* YCo2GeP (I4mm): DFT-r2SCAN R at λ = 450 nm 40 %, R at λ = 550 nm 39 %, R at λ = 633 nm 41 %, R at λ = 650 nm 41 %
* Mg<sub>3</sub>AuZn (Imma): DFT-r2SCAN minimum Mg–Au interatomic distance 2.72 angstrom, minimum Mg–Zn interatomic distance 2.75 angstrom
* K<sub>2</sub>PbZr<sub>3</sub>O<sub>8</sub> (R3m): r²SCAN shifted to the HSE06 gap + spin-orbit coupling n(E ⊥ c) at 589 nm 2.03, refractive index n<sub>c</sub> at 589 nm 1.87
* V<sub>5</sub>Mo<sub>2</sub>Cr (Pbam): DFT-r2SCAN heat of formation 0.0 eV/atom
* IrPS (Pca2<sub>1</sub>): r²SCAN + spin-orbit coupling spin-splitting energy ΔE (VB) 120 meV, spin-splitting energy ΔE (CB) 8 meV, conduction-band spin-splitting coefficient α 0.18 eV Å
* Cu<sub>6</sub>InGe (P-6m2): DFT-r2SCAN shear elastic modulus 46.7 GPa, elastic modulus 125 GPa, lateral contraction ratio ν 0.34, crystallographic density D<sub>x</sub> 8.98 g/cm³, B 132 GPa, universal anisotropy 0.11
* TiVB4 (Immm): DFT-r2SCAN N(E<sub>F</sub>) 0.29 per eV per atom
* Ag3(AsF6)F6 (P-1): DFT-r2SCAN band-gap shift per unit pressure 67.2 meV/GPa, computed volume deformation potential of the band gap a<sub>V</sub> -1.28 eV, computed dE_g^dir/d ln V -1.39 eV, slope of ln(magnetic moment) vs. ln(volume) -1.08, B 19.0 GPa
* CsSmMgTe<sub>3</sub> (Cmcm): r²SCAN+rVV10 (remark: 4f levels left out) energy above hull (E<sub>hull</sub>) 0.0 meV per atom, crystallographic density D<sub>x</sub> 5.04 g/cm³, formation energy with SOC -1.461 eV/atom
* K2PbCdI6 (R3): r²SCAN+rVV10 energy above hull (E<sub>hull</sub>) 49 meV per atom, cohesion energy 2.56 eV/atom, crystallographic density D<sub>x</sub> 4.56 g/cm³, formation energy with SOC -1.029 eV/atom
* Rb<sub>3</sub>AgI<sub>2</sub> (I4/mmm): r²SCAN + spin-orbit coupling r²SCAN bandgap including SOC 2.07 eV
* perovskite NdRhO3 (Pnma): DFT-r2SCAN valence-band separation E<sub>v1</sub> − E<sub>v2</sub> 0.17 eV